Simulation summary

crystal & symmetry & case & functional & work function φ [eV] \\
\hline
HfNbO8Ti2 & Cmmm & (010) surface plane, 10.0 Å film & r2SCAN & 4.56 \\
BaIr2 & P4332 & (001) surface plane, 6.7 Å film & r2SCAN & 3.20 \\
RuV8 & I4/mmm & (110) surface plane, 18.8 Å film & WC & 4.40 \\
Nb2RhS6 & - & neutral S vacancy (site 1 of 3) in a sheet, 45-atom cell & rev-vdW-DF2 & 5.95 \\